DFT results

Crystal	Space group	System	Method	Remark	Result
RuTi	No. 221	O interstitial defect (O(i)), most favorable position, O surrounded by 2 Ru and 4 Ti atoms	DFT-r2SCAN	rough, from a coarse k-mesh	defect relaxation volume 9.0 Å^3
HfZrO4	Pc	Si on Hf's site next to W on Hf's site, an ordered alloy, in its lowest form at each charge	DFT-r2SCAN	not checked against measurements	charge-state +1 relaxation volume, Fermi level pinned to the valence band edge -2.3 Å^3; relaxation volume in charge state +1 with the Fermi level at the conduction band minimum -0.2 Å^3
α-quartz SiO2	P3221	Ga on Si's site next to interstitial Li, in its lowest form at each charge	HSEsol	not checked against measurements	relaxation volume in charge state 0 16.0 Å^3; slope of the defect formation energy versus biaxial strain in the (001) plane (tensile positive) for charge state 0 -76 meV/%; minimum ∂E_form/∂ε over orientations, uniaxial tension along [100] with lateral relaxation, charge state 0 -46 meV/%; maximum ∂E_form/∂ε over orientations, uniaxial tension along [100] with lateral relaxation, charge state 0 -10 meV/%
wurtzite AlN	P63mc	O on N's site next to Ti on Al's site, in its lowest form at each charge	DFT-HSE06	not checked against measurements	charge-state -1 relaxation volume, Fermi level pinned to the valence band edge 7.4 Å^3; relaxation volume in charge state -1 with the Fermi level at the conduction band minimum 0.4 Å^3; rate of change of the formation energy with equibiaxial tensile strain in (001), charge -1, Fermi level at the top of the valence band -308 meV/%; strain sensitivity of the defect formation energy under [100] uniaxial tensile stress, signed minimum over orientations (q = -1, Fermi level at VBM) -112 meV/%; maximum strain derivative of the defect formation energy over orientations, uniaxial tension along [100], charge state -1, Fermi level at the VBM -105 meV/%
C-type Sc2O3	-	S interstitial defect (S(i)), in the energetically most favorable arrangement on its migration route	DFT-HSE06	a rival form or path lies close; not checked against measurements	charge-state +2 relaxation volume, Fermi level pinned to the valence band edge 15.8 Å^3; relaxation volume in charge state +2 with the Fermi level at the conduction band minimum 18.4 Å^3
polar orthorhombic HfO2	No. 29	Y-C pair (YHf–CO), charge-state-specific ground-state geometry	DFT-HSE06	not checked against measurements	relaxation volume in charge state 0 9.9 Å^3
beta-Ga2O3	No. 12	vanadium incorporated on the Ga sublattice, charge-state-specific ground-state geometry	DFT-r2SCAN	not checked against measurements	relaxation volume in charge state 0 1.7 Å^3
rhombohedral LaAlO3	R-3c	Si on Al's site next to interstitial H, in its lowest form at each charge	DFT-HSE06	rough, as the host's stress is far from linear; not checked against measurements	relaxation volume in charge state 0 3.7 Å^3; slope of the defect formation energy versus biaxial strain in the (001) plane (tensile positive) for charge state 0 -101 meV/%; minimum ∂E_form/∂ε over orientations, uniaxial tension along [100] with lateral relaxation, charge state 0 -233 meV/%; maximum ∂E_form/∂ε over orientations, uniaxial tension along [100] with lateral relaxation, charge state 0 112 meV/%